DFT results

According to DFT-PBEsol, orthorhombic Ge4Mn (space group No. 69) has a heat of formation of 0.0 eV/atom.
According to DFT-HSE06, CsRbV2N4 (space group F-43m) has a heat of formation of -0.8 eV/atom.
According to DFT (LDA), BaAgNaSe2 (space group Cmme) (remark: doubtful: it includes the strain energy of another functional's geometry) has a heat of formation of -1.0 eV/atom.
According to DFT-PBEsol, B7NP6 (space group I-4m2) has a heat of formation of -0.4 eV/atom.